Simulation summary

rev-vdW-DF2 run on SiH3N(CH3)2(ads) on HfSi(210) (Si-term., b < c < a) (remark: this method missed its lab check on binding energies) finished: Gibbs adsorption energy within the harmonic approximation at 200 °C and 10 Pa = -0.35 eV, Gibbs adsorption energy within the harmonic approximation at 300 °C and 10 Pa = -0.05 eV, Gibbs adsorption energy within the harmonic approximation at 400 °C and 10 Pa = 0.24 eV
r2SCAN ΔSCF run on low-density amorphous InGaZnO4 (4.75 g/cm³), Ga atom (neighbours O at 1.81, 1.89 and 1.97 Å; H at 1.53 Å; nearest metal In at 3.09 Å; 1.53 Å from the defect) at interstitial H (charge -1; as H on metal; nearest metals Ga at 1.5 Å, Ga at 3.2 Å and In at 4.0 Å) (remark: not checked against measurements; a learned potential made the glass; usually not the lowest form at this charge; without the cell's charged background, about 0.2 eV higher per unit of positive charge) finished: Ga 2p XPS binding energy shift vs. the mean over Ga atoms in the defect-free film = -0.03 eV
r2SCAN on HSE06 geometries run on beta-gallium oxide, Ga vacancy, charge -1, spin 1, on the Ga site with 4 O at a mean 1.84 Å, about C2h symmetry, nucleus: O with 2 Ga at 1.97 to 1.98 Å, with the most spin, mean of 2 alike (remark: in a test radical the isotropic part was over 25% off the all-electron value) finished: ¹⁷O isotropic hyperfine coupling constant = -51.1 MHz, ¹⁷O anisotropic HFCC A_aniso (A∥ = A_iso + 2A_aniso) = -65.2 MHz
r2SCAN + Landauer transport run on 70.5° [110] (0 0 1)/(-2 2 1) ATGB in NiAl (CsCl structure) (remark: this method missed its lab check on pure metals' clean boundaries) finished: resistance-area product = 0.730 fΩ m², electron reflection coefficient R (mean), (0 0 1) side incidence = 40.3 %, electron reflection coefficient R (mean), (-2 2 1) side incidence = 45.0 %, areal Landauer conductance = 0.5839 ×10¹⁵ S/m²
HSE06-D3(BJ)//r2SCAN+rVV10 run on hydroxylated (0001) surface of α-quartz SiO2 with 9.7 geminal Si-OH groups per nm², etch step (*O)SiF3 + NH3(g) → *OH + SiF3(NH2)(g) (NH3 breaking the last Si-O back bond; once the site has reacted with 1 HF), periodic slab with a lateral area of 1.44 nm² finished: theoretical E_gap (thin slab, incl. surface states, before reaction) = 7.45 eV, E_HOMO (slab, before reaction, vs. vacuum) = -9.12 eV, pre-reaction lowest unoccupied energy level of the slab with respect to vacuum = -1.66 eV, theoretical thin-slab band gap including surface states after the reaction step and removal of any gaseous product = 7.26 eV, highest occupied energy level of the slab relative to vacuum after the reaction step and removal of any gaseous product = -8.94 eV, slab LUMO energy vs. vacuum after reaction, with any gas-phase product removed = -1.69 eV
GGA-PBEsol run on orthorhombic Ge3LiSr2 [#58], r2SCAN cell and atomic positions, with b > a > c finished: v_F (Fermi-surface average) = 5.12 ×10⁵ m/s
rev-vdW-DF2 run on adlayer of cod on Si-terminated PtSi(011) (axes b < a < c), 1.58 nm² cell, cod: 1,5-cyclooctadiene (remark: not checked against measurements; lies above a mixture of thinner and denser layers in rev-vdW-DF2) finished: mean adsorption energy per adsorbate at 1.3 per nm² (negative values mean binding) = -1.95 eV
BEEF-vdW on rev-vdW-DF2 geometries run on pristine m-HfO2(-111), ordered monolayer of the carboxylic acid C12H24O2 (R-COOH → RCOO* + H*, R = undecyl, H* on a surface anion) (remark: not checked against measurements; a small difference, which magnifies errors) finished: grafting energy per additional molecule between grafting densities of 2.29 and 4.58 nm⁻² (negative = favourable) = -1.5 eV
r2SCAN-D4//rev-vdW-DF2 run on solid Ga(tBu)3, hypothetical molecular solid isotypic with the aluminum analogue, ordered approximant of a disordered crystal, P21/c, Z(primitive) = 8 (remark: the same calculation in rev-vdW-DF2 missed its lab check on differences between like compounds) finished: static energy of sublimation ΔE_sub, phonons and molecular vibrations excluded = 82.7 kJ mol⁻¹, approximate solid-to-gas enthalpy change at 298 K (static energy change − 2RT) = 77.8 kJ mol⁻¹, dispersion component (D4) of the static energy of sublimation = 55.6 kJ mol⁻¹
r²SCAN run on amorphous In-Ga-Zn-O (In:Ga:Zn = 2:2:1), O atom (bonded to 2 In and 1 Ga; 3.56 Å from the defect) at interstitial H (charge -1; as H on metal; nearest metals In at 1.7 Å, In at 3.1 Å, In at 3.2 Å, Ga at 3.4 Å and Ga at 3.5 Å) (remark: not checked against measurements; a learned potential made the glass; usually not the lowest form at this charge; includes a lasting rearrangement of the glass; without the cell's charged background, about 0.2 eV higher per unit of positive charge; with the core hole its sign may differ) finished: initial-state O 1s binding energy relative to the average for oxygen in the defect-free film = 0.65 eV, initial-state O 1s core-level binding energy shift relative to the same atom in the defect-free structure = 0.06 eV
PBE0-D3(BJ)//ωB97X-D3(BJ) run on intermediate of the gas-phase reaction CoCp(CO)2 + Si(CH3)(OSiH3)3 → Co(CH3)(CO)2 + Si(OSiH3)3(cyclo[CHCHCHCHCH]), singlet, whose only reacting bonds are the old Co-C and the new Co-C; second reactant: a molecular model of a methyl; surface modeled: a low-k organosilicate (remark: not checked against measurements) finished: enthalpy minus the summed enthalpies of the isolated reactants, all at 298 K = 193.2 kJ mol⁻¹
HSE run on hexagonal GeRhSc [#189], cell and coordinates from the r²SCAN meta-GGA finished: v_F (Fermi-surface average) = 7.73 ×10⁵ m/s
r2SCAN+rVV10//rev-vdW-DF2 run on N2H4* → NH2NH* + H* on acac-precovered Ru(0001) (1.9 acac/nm²), 1.59 nm² cell, acac: acetylacetonate (remark: the same calculation in rev-vdW-DF2 missed its lab check on clean surfaces' barriers; the barrier may be far too high, as the path may not begin at the reactant's lowest pose; any barrier to entering the layer is left out) finished: E_TS relative to the gas-phase reactant = -0.92 eV
scalar-relativistic r2SCAN run on an isolated pair of neutral Si and Pb atoms, lowest electronic state found finished: HOMO level at 0.6 Å separation = -2.12 eV, HOMO level at 0.7 Å separation = -3.58 eV, HOMO level at 0.8 Å separation = -6.53 eV, HOMO level at 0.9 Å separation = -7.62 eV, HOMO level at 1 Å separation = -7.09 eV, HOMO level at 1.1 Å separation = -6.78 eV
r2SCAN+rVV10 + spin-orbit coupling run on isolated Ti adatom on an unsupported 1T-HfS2 monolayer (remark: such values missed their lab check) finished: ε(2-/-) − E_v = 1.91 eV, E_c − ε(2-/-) = -0.35 eV, (-1/-2) charge transition level relative to the vacuum level = -4.73 eV
PBE0-D3(BJ)//ωB97X-D3(BJ) run on the gas-phase dissociation GeCl2(NMe3) → GeCl2 + NMe3 (remark: not checked against measurements) finished: D_0 = 1.16 eV
RPBE//rev-vdW-DF2 run on AlCl3(ads) → AlCl2(ads) + Cl(ads) on the Rh(111) surface finished: reaction barrier measured from the adsorbed reactant = 0.15 eV, E_TS relative to the gas-phase reactant = -0.78 eV
scalar-relativistic Hartree-Fock run on isolated Nb⁰–Ru⁰ atom pair, lowest state found, impact parameter b = 0, vs. E_cm (remark: not checked against measurements) finished: minimum internuclear distance at a collision energy of 3000 eV = 0.4786 Å
HSE06 (partly with r2SCAN force constants) + T-matrix and Boltzmann transport run on gallium nitride, substitutional In impurity at the Ga site, neutral, defect concentration 1 × 10²⁰ cm⁻³ (remark: the same calculation in r2SCAN missed its lab check) finished: mean rate of pure mass-difference scattering of phonons by defects at 1 THz = 0.019 ns⁻¹, mean rate of pure mass-difference scattering of phonons by defects at 1.5 THz = 0.11 ns⁻¹, mean rate of pure mass-difference scattering of phonons by defects at 2 THz = 0.40 ns⁻¹, mean rate of pure mass-difference scattering of phonons by defects at 3 THz = 3.6 ns⁻¹, mean rate of pure mass-difference scattering of phonons by defects at 4 THz = 30 ns⁻¹, mean rate of pure mass-difference scattering of phonons by defects at 6 THz = 20 ns⁻¹
r2SCAN+rVV10 run on one K atom on free-standing monolayer 1T-PtSe2 with one Se vacancy in the upper face, where it lands from above, in a periodic sheet of 47 atoms finished: E_HOMO vs. vacuum level on the side with the atom = -4.41 eV, bottom empty electronic level, measured from the vacuum level on the side where the atom sits = -4.06 eV
ωB97M-V//ωB97X-D3(BJ) run on the gas-phase dissociative ionization e⁻ + ScF2 → ScF + F⁺ + 2 e⁻ (remark: not checked against measurements; spin-contaminated) finished: thermochemical threshold E_th(0 K) = 23.80 eV
GGA-PBEsol run on nickel cluster (n = 3) on a bare MgO(100) substrate, prior to any reaction with the substrate (remark: the same calculation in r2SCAN+rVV10 missed its lab check) finished: energy of the heaped or upright form less the flat-lying form = -0.77 eV
CCSD(T)//PBE0-D3(BJ) run on gas-phase reaction GaCl2(NEt2) → GaCl2 + NEt2 (remark: not checked against measurements) finished: reaction enthalpy for bond cleavage at 298 K = 322.4 kJ mol⁻¹
r2SCAN+rVV10 on rev-vdW-DF2 geometries run on bare Mo(110), ordered monolayer of the sulfonic acid C4H10O3S (R-SO3H → RSO3* + ½ H2, R = butyl), 3.58 molecules per nm², 1 per cell (remark: this kind of calculation missed its lab check; such changes were mostly too negative) finished: overlayer-induced change in work function ΔW = -2.76 eV
transition-state theory on HSE06-D3(BJ)//r2SCAN+rVV10 run on hydroxylated monoclinic ZrO2(-111) with 4.5 bridging OH nm⁻², reaction [C6H6N]* + Ru(EtCp)2 → EtCp* + [C6H6N]Ru(EtCp)* (Ru(EtCp)2 = bis(ethylcyclopentadienyl)ruthenium) at a full inhibitor layer of aniline (bound by aniline + OH* → C6H6N* + H2O; 2.3 per nm²), 1.33 nm² supercell, gas pressure 10 Pa (remark: not checked against measurements; from a constrained structure, not a true saddle; the product can fall back, so it assumes a further step that takes 1 s; with estimated vibrations) finished: log10 of the net rate per site in s⁻¹ at 150 °C, ignoring competing reactions = -24.8, log10 of the net rate per site in s⁻¹ at 250 °C, ignoring competing reactions = -22.9, log10 of the net rate per site in s⁻¹ at 350 °C, ignoring competing reactions = -21.6
HSE06-D3(BJ)//r2SCAN+rVV10 run on bulk NiCl2 [R-3m], etch reaction NiCl2(s) + 2 PEt3(g) → NiCl2(PEt3)2(g) (remark: only r2SCAN+rVV10 has a lab check's verdict; another spin state is close in energy) finished: overall reaction energy per atom removed = -0.65 eV
r2SCAN+rVV10 run on rearranged form of bare β-Si3N4(0001), after replacing 2 N by 3 O at 1.3 places per nm², reaction 2 N(surface) + 3/2 O2(g) → 3 O(surface) + N2(g), lateral cell area of 1.50 nm² (remark: not checked against measurements; a rebuilt layer, which a real surface needn't reach; its edge-sharing tetrahedra may be unusually reactive) finished: avg. reaction energy, zero to current coverage = -10.72 eV
transition-state theory on HSE06-D3(BJ)//r2SCAN+rVV10 run on Ge(100)-(2×1), with one H on each dimer atom, reaction Ge-H* + Ge2H6 → Ge-GeH2(GeH3)* + H2, 1.28 nm² cell, gas at 10 Pa (remark: r2SCAN+rVV10 missed its lab check on sticking probabilities; a lower path may exist) finished: log10 of the net rate per site in s⁻¹ at 150 °C, ignoring competing reactions = -14.2, log10 of the net rate per site in s⁻¹ at 250 °C, ignoring competing reactions = -11.4, log10 of the net rate per site in s⁻¹ at 350 °C, ignoring competing reactions = -9.5, log10 of the net rate per site in s⁻¹ at 450 °C, ignoring competing reactions = -8.1
DD-RSH-CAM run on CuAu-ordered Ga0.5Al0.5As, substitutional Gd impurity at the Al site, alloy with ordered site occupancies finished: only thermodynamically stable charge state = 0.00 e
rev-vdW-DF2 run on the reaction AlF3* → AlF2* + F* on Al/Ir-terminated IrAl(110) finished: aluminum-fluorine distance in the activated complex (bond being broken) = 2.98 Å, abs(ν_imag) at the TS, rigid slab = 93 cm^-1, net Bader charge of the adsorbate at the transition state = -0.44 e, zero-point energy contribution to the forward activation barrier = -0.03 eV
r2SCAN+rVV10 run on bare InAs(110), reaction Al(CH3)3(g) → Al(CH3)2* + CH3* (dissociative adsorption; Al(CH3)2 goes to the As atom and CH3 to the In atom) at two bonded surface atoms (bare In and bare As), 1.57 nm² slab cell (remark: this method missed its lab check on barriers) finished: barrier height referenced to the adsorbed state = 0.55 eV, apparent activation energy (TS relative to the separated reactants) = -0.70 eV, E_a,rev = 0.36 eV
r2SCAN+rVV10 run on individual ruthenium atom adsorbed on the (110) surface of tungsten under an equibiaxial compressive strain of 1.5% finished: minimum adatom–W distance at the TS of the lowest-barrier hop = 2.35 Å, height above the topmost atom of the clean surface at the saddle point of the lowest-barrier hop = 1.87 Å, Bader charge at the saddle point of the lowest-barrier hop = -0.53 e, Hirshfeld spin moment (absolute value) of the diffusing adatom at the top of the lowest hopping barrier = 0.00 Bohr magnetons